DFT results

Formula, Symmetry, Case, Functional, Remark, Result
Al3Hf2Rh, #166, -, MACE-MPA-0 (machine-learned potential), -, G_H 79.38 GPa; E_VRH 199.8 GPa; C11 233.8 GPa; C12 84.85 GPa; C13 90.16 GPa; C33 241.7 GPa
Al3GaIn2Se6, #8, -, r2SCAN+D3(BJ), -, effective mass of electrons 0.34 m0
In2MgSc3, #123, -, MACE-MPA-0 (machine-learned potential), -, formation energy from the elements -0.32 eV atom⁻¹
Al2AsBi, #122, "neutral As-on-Al antisite (As_Al), 32-atom supercell, elemental reference states", mBEEF, doubtful: it includes the strain energy of another functional's geometry, formation energy E_f 1.79 eV